First-principles data

When an Al atom occupying a C lattice site (Al_C) in 4H-SiC (4H, h-site C, charge +3, 2 unpaired electrons, Al off-site, interstitial-plus-vacancy-like, no free-carrier scattering, 1×10²⁰ cm⁻³) is calculated with PBEsol (partly with r2SCAN force constants) + T-matrix and Boltzmann transport (remark: the same calculation in r2SCAN missed its lab check on dopants that give free carriers; the defect's scattering is probably a little low; leaves out scattering by the defect's spin or reorientation; from a small supercell, whose images affect the defect strongly), the κ_lat perpendicular to c at 300 K is 128 W/(m·K) and the κ_L ∥ c at 300 K is 105 W/(m·K).